Calculated properties

amorphous In-Zn oxide (In:Zn = 1:2), 12 non-hydroxyl O atoms (those within 4 Å of the defect) at interstitial H (charge +1; as a hydroxyl; nearest metals Zn at 2.3 Å, Zn at 2.4 Å, Zn at 2.5 Å, In at 2.6 Å and Zn at 2.7 Å) / r²SCAN (remark: not checked against measurements; a learned potential made the glass; includes a lasting rearrangement of the glass; without the cell's charged background, about 0.2 eV higher per unit of positive charge) / mean initial-state O 1s binding-energy shift (relative to the same atoms without the defect): -0.05 eV
clean (110) surface of In0.5Ga0.5As, surface In atom (bonded to 3 As, and to N of the adsorbate; 0.4 Å below the adsorbate-free surface's top heavy atom) beside intact adsorbed SiMe3(NMe2), coverage = 0.69/nm2 / r2SCAN+rVV10 (remark: the alloy is an ordered stand-in) / shortest bond length In-As: 2.62 Å / longest bond length In-As: 2.66 Å / bond length In-N (to the adsorbate): 2.40 Å
amorphous multicomponent oxide with In, Ga and Zn cations in a mole ratio of 3:1:1, O atom (neighbours Zn at 1.84 Å (which has 4 O), Zn at 1.89 Å (4 O), In at 2.09 Å (6 O)), defect-free quenched configuration #5, spectral broadening 1 eV, measured ZnO peak used as the energy calibration standard / r2SCAN with a full core hole (remark: such values missed their lab check; a learned potential made the glass) / onset of the O K-edge absorption (where the cross-section reaches 0.25 Mb): 531.85 eV / centroid of the O K-edge absorption (over 528 to 548 eV): 538.66 eV / peak energy of the O K-edge absorption (1st of 3 peaks): 534.2 eV / peak energy of the O K-edge absorption (2nd of 3 peaks): 540.0 eV / peak energy of the O K-edge absorption (3rd of 3 peaks): 542.7 eV
gaseous LaCl3(NMe3), name: trichloro(trimethylamine)lanthanum / binary-encounter-Bethe (BEB) theory on Hartree-Fock orbitals with an ωB97M-V threshold (remark: not checked against measurements) / total electron-impact ionization cross section at 12 eV: 0.331 Å² / total electron-impact ionization cross section at 15 eV: 3.27 Å² / total electron-impact ionization cross section at 20 eV: 8.60 Å² / total electron-impact ionization cross section at 30 eV: 16.0 Å² / total electron-impact ionization cross section at 50 eV: 22.5 Å² / total electron-impact ionization cross section at 70 eV: 23.8 Å²
diffusion of Cl along the Σ9 (221)[1-10] symmetric tilt grain boundary of fcc Cu / r²SCAN (remark: this method missed its lab check) / activation energy including any defect formation (along [1-10]): 0.64 eV / activation energy including any defect formation (along [11-4]): 0.72 eV
a-Si3N4 with NH2 and NH surface densities of 4.3 and 4.3 nm⁻², band of the Si-N stretch of NH2 bonded to Si (mixed with the motion of the slab's own bonds; 6 modes per cell), cell covering 1.2 square nanometres / r2SCAN+rVV10 (remark: such values missed their lab check in r2SCAN+rVV10; one small patch, and a learned potential made the glass) / harmonic wavenumber of the band's lowest mode: 774 cm-1 / harmonic wavenumber of the band's highest mode: 850 cm-1 / harmonic wavenumber (as seen by a field normal to the surface): 832 cm-1 / harmonic wavenumber (as seen by a field parallel to the surface): 797 cm-1
rhombohedral barium titanate, Mg-on-Ba substitution / HSE / distance from the Mg atom to its nearest neighbour, O (charge +2): 2.02 Å / displacement of the Mg atom from the lattice site (charge +2): 0.82 Å / distance from the Mg atom to its nearest neighbour, O (charge 0): 2.04 Å / displacement of the Mg atom from the lattice site (charge 0): 1.05 Å
thermal atomic layer deposition of W on W(110) from WF6 and HCOOH, with WF6 dosed first, doses: 10 Pa for 2 s then 100 Pa for 10 s, with 5 s purges / a mean-field microkinetic model on r2SCAN+rVV10//rev-vdW-DF2 (worse than guessing on published processes) (remark: this model missed its lab check; saturation is unsure, as dense layers rebuild the surface; no growth of W, with solid W17O47 favoured; that may be false, as this functional puts deposition too far uphill) / net W growth per cycle (300 °C): 0.00 atoms/nm² / net W growth per cycle (400 °C): 0.00 atoms/nm²
α-cristobalite SiO2(101) surface with 4.9 single silanol groups per nm², band of the Si-O stretch of OH bonded to Si (mixed with the motion of the slab's own bonds; bend of CH bonded to two C and Ir; one mode per cell) at the reacting site after the step O-H* + Ir(MeCp)(chd) → O-Ir(chd)* + MeCpH (chd = 1,3-cyclohexadiene), cell covering 1.6 square nanometres / r2SCAN+rVV10 (remark: the product may have lower forms) / mean length of the stretching bonds: 1.617 Å / Cartesian force constant between the bond's two atoms (along the bond): 28.6 eV/Å² / share of the named motion in the band: 50 %
HI adsorbed on Si-terminated Mo3Si(110) precovered with 6.7 I per nm², 1.35 nm² cell / RPBE//rev-vdW-DF2 (remark: the same calculation in rev-vdW-DF2 missed its lab check on clean surfaces; an adsorbed state may be short-lived; it binds differently on the clean surface) / change in adsorption energy from the clean surface (positive if weaker): 0.08 eV
zincblende zinc selenide (F-43m, No. 216), Pb-on-Zn substitution, overall spin moment 1 μB when the defect charge is +1, 0 μB when it is 0 / DD-r2SCAN (remark: such values missed their lab check) / emission width at 0 K (electron capture at charge +1): 0.21 eV / emission width at 0 K (hole capture at charge 0): 0.18 eV
near-interface O vacancy in Al2O3/Al0.25Ga0.75N(0001), 0.8 Å into the amorphous Al2O3 from interface 1, the Ga face, (0001), of Al0.25Ga0.75N against Al2O3, at a site bonded to 2 Al + 1 Ga, Fermi level at the VBM of Al0.25Ga0.75N, against O2 molecules / r²SCAN (remark: one site in one model; not checked against measurements) / formation energy (charge +1): 3.92 eV / formation energy (charge 0): 5.44 eV